r²SCAN+rVV10 gives C18H10FeN6Ni (No. 58) a nearest neighbours (C–H) of 1.07 Å, a nearest neighbours (C–N) of 1.16 Å, a nearest neighbours (C–C) of 1.21 Å, a nearest neighbours (Ni–C) of 1.83 Å and a nearest neighbours (Fe–N) of 1.89 Å.
r2SCAN meta-GGA predicts that BaZn2Al3 (No. 191) has a states at the Fermi level of 0.39 per eV per atom.
r2SCAN meta-GGA gives TiNbAuGa (Pmmm) an electrons per atom (filled shells, Ga 4s) of 1.2, a band centre from the Fermi level (filled shells, Ga 4s) of -7.03 eV, an electrons per atom (filled shells, Ga 4p) of 2.5 and a band centre from the Fermi level (filled shells, Ga 4p) of -3.23 eV.
r2SCAN meta-GGA gives Zr3Ni4Ge2 (No. 189) a quadrupole coupling size (Ge) of 24.0 MHz and a highest NQR line (Ge) of 4.00 MHz.
r2SCAN meta-GGA gives Zr5Al2C3 (No. 166) a mean interband ε2 from 800 to 2500 nm of 23.
r2SCAN meta-GGA gives MoCr2Si6 (C222) an elastic constant (C44) of 157 GPa, an elastic constant (C55) of 164 GPa and an elastic constant (C66) of 180 GPa.
r²SCAN+rVV10 gives C5H13ClN2O (No. 4) an electron mass (at 9° from a) of 4.0 m_e, an electron mass (along b) of 8.2 m_e and an electron mass (at 9° from the normal to the ab plane) of 22 m_e.
r2SCAN meta-GGA gives La4CoGe2 (P21/m) a field gradient Vzz (Co) of -9.44 ×10²¹ V/m², a field gradient's asymmetry (Co) of 0.24, a quadrupole coupling size (Co) of 95.9 MHz and a highest NQR line (Co) of 20.4 MHz.
r2SCAN meta-GGA predicts that La2Au3Zn4In (No. 115) has an electrons per atom (filled shells, La 5d) of 2.4, a band centre from the Fermi level (filled shells, La 5d) of -2.30 eV, an electrons per atom (filled shells, La 4f) of 0.2, a band centre from the Fermi level (filled shells, La 4f) of -1.70 eV, an electrons per atom (filled shells, Au 5d) of 9.7 and a band centre from the Fermi level (filled shells, Au 5d) of -4.92 eV.
r²SCAN+rVV10 gives AmO2(H2AsO4)2·H2O (C2/c) a volume of 10.3 Å³/atom.
r2SCAN meta-GGA gives Sc2ZrP (No. 63) an elastic constant (C11) of 175 GPa, an elastic constant (C12) of 60.6 GPa, an elastic constant (C13) of 64.0 GPa, an elastic constant (C22) of 154 GPa, an elastic constant (C23) of 47.1 GPa and an elastic constant (C33) of 194 GPa.
HSE06 hybrid DFT predicts that CaRhF5 (No. 15) has a calculated least direct gap of 3.12 eV and a calculated band gap with spin-orbit coupling of 3.10 eV.